compound; system; functional; remark; ΔE at s = 0.1 Å relative to the starting configuration [meV per 4-atom cell]; ΔE at s = 0.19 Å relative to the starting configuration [meV per 4-atom cell]; ΔE at s = 0.29 Å relative to the starting configuration [meV per 4-atom cell]; ΔE at s = 0.39 Å relative to the starting configuration [meV per 4-atom cell]; ΔE at s = 0.53 Å relative to the starting configuration [meV per 4-atom cell]
an SnS-type monolayer of SnSe; at -2% strain along the zigzag axis with the other axis held, uniform polarization reversal at fixed lattice, s is the path length over all atoms; r2SCAN+rVV10; not checked against measurements; 9.8; 31.8; 55.8; 63.8; 60.8